Calculated properties

| Formula | Space group | Functional | Electron occupation of the 3p subshell per potassium atom | Centroid of the occupied K 3p PDOS (E<sub>F</sub> = 0) [eV] | Electron occupation of the 3p subshell per aluminum atom | Centroid of the occupied Al 3p PDOS (E<sub>F</sub> = 0) [eV] | Electron occupation of the 2p subshell per fluorine atom | Centroid of the occupied F 2p PDOS (E<sub>F</sub> = 0) [eV] |
|---|---|---|---|---|---|---|---|---|
| K<sub>3</sub>Na<sub>2</sub>AlF<sub>9</sub> | P-3m1, trigonal | r2SCAN | 6.0 | -9.75 | 0.5 | -2.84 | 5.7 | -1.43 |